Simulation summary

barium ditelluride (space group I4/mcm); r2SCAN+rVV10, without spin-orbit coupling, averaged at 300 K, over all directions; average effective mass of holes 0.43 m0
perovskite SrHfS3 (space group Pnma); r2SCAN, averaged at 300 K, over all directions; average effective mass of holes 0.68 m0
NbGe38Sb7I8 (space group R3); r2SCAN, without spin-orbit coupling, averaged at 300 K, over all directions; average effective mass of holes 1.88 m0
HgMgO2 (space group R-3m); r2SCAN, averaged at 300 K, over all directions; average effective mass of holes 2.13 m0